DFT results

compound  space group  system  functional  result
CuFeSrAs<sub>2</sub>  Cccm  double counting: fixed, bands: r2scan, kelvin: 600, wavelength: 5000  r2SCAN+DMFT at 600 K with no U on the anions and a fixed double counting  energy gap of the paramagnetic phase in the DMFT optical-response calculation 0.0 eV; 5000 nm optical reflectivity within DMFT 77 %; DMFT-calculated linear absorption coefficient for 5000 nm light 18.8 per μm; DMFT optical spectral weight below 0.5 eV relative to band theory 106 %; DMFT solar absorptance of a flat surface 53 %; light transmittance τ<sub>v</sub> (metal film, thickness 10 nm, DMFT) 41 %
Ca5SnGeTe3  Amm2  -  r2SCAN, from the Fermi surface  average plasma frequency ω<sub>p</sub> 1.46 eV
sodium sulfite (Na<sub>2</sub>SO<sub>3</sub>)  P-3  (01-11) slab  r2SCAN+rVV10  surface energy σ 0.59 J/m2
Ta4WC4  I4/m  -  r²SCAN  magnetization M 0.00 Bohr magnetons per atom
Cu<sub>2</sub>CaO<sub>4</sub>  I4<sub>1</sub>/a  -  r2SCANh  theoretical direct band gap 1.94 eV; density 5.06 g/cc; energy above the lowest-energy combination of other phases -41 meV/atom
marcasite-type osmium diantimonide  -  temperature: 300, bands: hse06, carriers: electrons, doping: 19  strained cells' levels (r2SCAN, without spin-orbit coupling)  CBM deformation potential E<sub>def</sub> 1.8 eV
Sn<sub>2</sub>Ir<sub>2</sub>Ba  P2<sub>1</sub>/c  -  r²SCAN  mean atomic volume 25.6 Å³ per atom
Pt<sub>3</sub>Si<sub>2</sub>  P2<sub>1</sub>/m  (110) slab  r²SCAN  surface energy σ 1.05 J/m2